DFT results

| Formula | System | Method | Remark | Result |
|---|---|---|---|---|
| a-In–Ga–Zn–O with cation ratio In:Ga:Zn = 5:1:3 | O atom (bonded to 1 In and 3 Zn; 2.66 Å from the defect) at interstitial H (charge +1; as a hydroxyl; nearest metals Zn at 2.3 Å, In at 2.6 Å, In at 2.7 Å, In at 2.7 Å and Zn at 3.0 Å) | LAK on r2SCAN geometries | such values missed their lab check; a learned potential made the glass | quadrupole coupling C_Q of ¹⁷O -2.33 MHz |
| amorphous In-Ga-Zn oxide (In:Ga:Zn = 1:1:4) | O atom (bonded to 1 Ga and 3 Zn; 2.92 Å from the defect) at an O vacancy holding two H (charge 0; as two H on metals; the missing O was bonded to 2 Ga and 1 Zn; nearest metals Zn at 1.9 Å, Ga at 1.9 Å, Ga at 2.1 Å, Ga at 3.0 Å and Ga at 3.1 Å) | HSE06 on r2SCAN geometries | such values missed their lab check; a learned potential made the glass; includes a lasting rearrangement of the glass | quadrupole coupling C_Q of ¹⁷O -3.83 MHz |
| amorphous Ga-Zn-O with Ga:Zn = 1:1 | O atom (bonded to 2 Ga and 1 Zn; 3.14 Å from the defect) at an O vacancy (charge +2; the missing O was bonded to 2 Ga and 2 Zn; nearest metals Ga at 2.5 Å, Zn at 2.6 Å, Zn at 3.0 Å, Ga at 3.1 Å and Zn at 3.1 Å) | LAK on r2SCAN geometries | such values missed their lab check; a learned potential made the glass | quadrupole coupling C_Q of ¹⁷O 4.35 MHz |
| a-In–Ga–Zn–O with cation ratio In:Ga:Zn = 1:1:2 | O atom (bonded to 4 Zn; 2.43 Å from the defect) at an O vacancy (charge +2; the missing O was bonded to 1 In, 1 Ga and 2 Zn; nearest metals Zn at 1.8 Å, In at 2.3 Å, Zn at 2.5 Å, Zn at 3.0 Å and Ga at 3.1 Å) | LAK on r2SCAN geometries | such values missed their lab check; a learned potential made the glass; includes a lasting rearrangement of the glass | quadrupole coupling C_Q of ¹⁷O 2.67 MHz |
| a-InGaZnO4 (cooling rate 3 K/ps) | O atom (bonded to 1 In, 1 Ga and 2 Zn at 1.88 to 2.57 Å), defect-free quenched configuration #8 | HSE06 on r2SCAN geometries | such values missed their lab check; a learned potential made the glass | quadrupole coupling C_Q of ¹⁷O 4.05 MHz |
| a-In–Ga–Zn–O with cation ratio In:Ga:Zn = 1:2:1 | O atom (bonded to 1 In and 2 Ga; 3.83 Å from the defect) at an O vacancy holding one H (charge -1; as H on metal; the missing O was bonded to 2 In and 1 Ga; nearest metals Ga at 1.6 Å, In at 1.9 Å, In at 2.3 Å, In at 3.2 Å and Zn at 3.3 Å) | r2SCAN | such values missed their lab check; a learned potential made the glass; metals trap two of the electrons, and in HSE06 such forms are almost never as stable as charge +1 | quadrupole coupling C_Q of ¹⁷O 5.80 MHz; field-gradient asymmetry η 0.51 |
| a-In–Ga–Zn–O with cation ratio In:Ga:Zn = 1:3:6 | O atom (bonded to 1 Ga and 2 Zn; 2.93 Å from the defect) at an O vacancy holding two H (charge +2; as one H on metal and a hydroxyl; the missing O was bonded to 1 In, 1 Ga and 2 Zn; nearest metals Ga at 1.9 Å, Zn at 2.0 Å, Zn at 2.2 Å, In at 3.1 Å and Ga at 3.5 Å) | HSE06 on r2SCAN geometries | such values missed their lab check; a learned potential made the glass | quadrupole coupling C_Q of ¹⁷O 4.91 MHz |
| a-In–Ga–Zn–O with cation ratio In:Ga:Zn = 4:1:1 | O atom (bonded to 3 In and 1 Zn; 3.38 Å from the defect) (the higher in coupling of 2 such) at interstitial H (charge +1; as a hydroxyl; nearest metals In at 2.3 Å, In at 2.6 Å, Zn at 2.6 Å, In at 2.6 Å and In at 2.8 Å) | LAK on r2SCAN geometries | such values missed their lab check; a learned potential made the glass | quadrupole coupling C_Q of ¹⁷O -1.42 MHz |
| a-In–Ga–Zn–O with cation ratio In:Ga:Zn = 2:1:1 | O atom (bonded to 3 In and 1 Zn at 2.10 to 2.27 Å), defect-free quenched configuration #2 | HSE06 on r2SCAN geometries | such values missed their lab check; a learned potential made the glass | quadrupole coupling C_Q of ¹⁷O -1.87 MHz |
| a-In–Ga–Zn–O with cation ratio In:Ga:Zn = 2:2:1 | O atom (bonded to 1 In, 2 Ga and 1 Zn; 3.21 Å from the defect) at interstitial H (charge -1; as a hydroxyl; nearest metals Ga at 2.4 Å, In at 2.6 Å, In at 2.7 Å, In at 3.2 Å and In at 3.2 Å) | HSE06 on r2SCAN geometries | such values missed their lab check; a learned potential made the glass; metals trap two of the electrons, and in HSE06 such forms are almost never as stable as charge +1; includes a lasting rearrangement of the glass | quadrupole coupling C_Q of ¹⁷O -3.01 MHz |
| amorphous In-Ga-O with In:Ga = 3:1 | O atom (bonded to 2 In and 1 Ga at 1.88 to 2.12 Å), defect-free quenched configuration #3 | HSE06 on r2SCAN geometries | such values missed their lab check; a learned potential made the glass | quadrupole coupling C_Q of ¹⁷O -4.16 MHz |
| amorphous In-Ga-O with In:Ga = 1:1 | O atom (bonded to 1 In and 2 Ga; 3.65 Å from the defect) at an O vacancy holding one H (charge -1; as H on metal; the missing O was bonded to 4 In; nearest metals In at 2.1 Å, In at 2.3 Å, In at 2.3 Å, In at 2.6 Å and Ga at 3.1 Å) | HSE06 on r2SCAN geometries | such values missed their lab check; a learned potential made the glass; it may ionize in a larger cell; metals trap two of the electrons, and in HSE06 such forms are almost never as stable as charge +1 | quadrupole coupling C_Q of ¹⁷O 3.52 MHz |